Computed values

TiTe₂ (P6₃/mmc) by rVV10 -> density of states N(E) averaged over approximately E_F ± 0.2 eV 0.837 states/eV per atom
Ba₂La₂O₂S₃ (C2/m) by DFT (r2SCAN) -> ⟨d_NN⟩ (Ba site, 3-fold coordination) 2.638 angstrom
BaSrCuO₂Se (I4/mmm) by DFT-LDA (remark: doubtful: it includes the strain energy of another functional's geometry) -> heat of formation -2.16 eV atom⁻¹
In₂GaAlN₄ (P3m1) by PBEsol on HSE06 bands+SOC -> one-third of the trace of the electron mobility tensor at 300 K 1214 cm² V⁻¹ s⁻¹, basal-plane electron mobility at 300 K 1230 cm² V⁻¹ s⁻¹, c-axis component of the electron mobility tensor at 300 K 1182 cm² V⁻¹ s⁻¹, μ_h (300 K, directional average) 36.16 cm² V⁻¹ s⁻¹, mobility of holes parallel to the basal plane at T = 300 K 53.03 cm² V⁻¹ s⁻¹, μ_h (∥ c, 300 K) 2.442 cm² V⁻¹ s⁻¹
ZnTe (F4̄3m), +1.5% shear, axes [001] and [110] by DD-r²SCANH -> calculated E_g 2.44 eV [observed: unstrained ZnTe (zincblende, F-43m): band gap = 2.3 eV]
SrO₂ (C2/c) by DD-RSH-CAM -> calculated smallest direct gap 7.795 eV
TaNb₂Co₆Ga₃ (Immm) by MACE-MPA-0 (machine-learned potential) -> shear sound speed (polycrystalline) 2.384 km/s, θ_D^el 340.4 K
MoSiGe (P3₂12), pressurized to 6 GPa by PET-OMat-S+D3(BJ) (machine-learned potential) -> lowest zone-center optical phonon frequency (negative if imaginary) 151.4 cm^-1
Mg3ZnSi2O8 (R-3m) by DFT (r2SCAN) (remark: doubtful) -> c-axis κ_lat at 300 K 16.19 W/m·K
TiAs (P6̄m2), under biaxial strain of -2% in the (0001) plane by hybrid DFT (HSE06) -> density of states N(E) averaged over approximately E_F ± 0.2 eV 0.203 states/eV per atom, spin polarization near E_F 13.06 %, maximum atom-resolved spin moment 0.691 μB, strain energy E_s 9.013 meV/atom, average in-plane stress (σ_xx + σ_yy)/2 (tensile > 0) -4.379 GPa
RbC₂O₂ (C2/m) by DFT-LDA -> calculated smallest direct gap 2.703 eV
Li₂AlInSe₄ (I4̄) by DFT (r2SCAN) -> lowest zone-center optical phonon frequency (negative if imaginary) 72.15 cm^-1, relative permittivity ε_r (electronic contribution, averaged over directions) 4.976, direction-averaged n(0) 2.231, birefringence (n_e − n_o) 0.064
InGaB₂N₄ (R3m) by PET-MAD-S 1.6 (machine-learned potential) -> heat of formation -0.27 eV atom⁻¹
Mo₂NiRh (Pmm2), fixed Mo₂IrRh cell by hybrid DFT (HSE06) -> density of states N(E) averaged over approximately E_F ± 0.2 eV 0.625 states/eV per atom, ⟨v_F⟩ 4.736 10⁵ m/s
TaNb₃Mo₄ (Pmmm), [010] axis strained uniaxially by +0.8% by DFT (r2SCAN) -> longest Mo bond length in the first coordination shell 2.800 angstrom, average strain perpendicular to the loading direction -0.277 %
HfVTi₂S₈ (P3m1), fixed HfZrTi₂S₈ cell by DFT (r2SCAN) -> calculated E_g 0.00 eV
Hf₄N₃ (I4/mmm) by DFT (r2SCAN) -> atomic volume 13.2 Å^3/atom
Na₆Al₂AsP₃ (Cm) by DFT (PBEsol) -> atomic volume 22.6 Å^3/atom
Sr₃ZnO₄ (Cmmm) by AM05 (remark: doubtful) -> directional harmonic mean hole mass ⟨1/m_h*⟩⁻¹ 0.798 m0
Cd2SnSe2S2 (Fmm2) by DFT (r2SCAN) (remark: without LO-TO splitting) -> highest phonon wavenumber at q = 0 (without LO–TO splitting) 337 cm^-1
BaAs₂Sb (C2/m) by MACE-MPA-0 (machine-learned potential) -> compression modulus 32 GPa
ZrMoZn₆ (P4/mmm) by DFT (r2SCAN) -> atomic volume 15.4 Å^3/atom
BeCdGe₂As₄ (I4̄), fixed BeCdSi₂As₄ cell by hybrid DFT (HSE06) -> calculated E_g 1.14 eV
yavapaiite-type SrGeP₂O₈ (C2/m), [010] axis strained uniaxially by +0.5% by DFT (r2SCAN) -> longest Ge bond length in the first coordination shell 1.896 angstrom, average strain perpendicular to the loading direction -0.182 %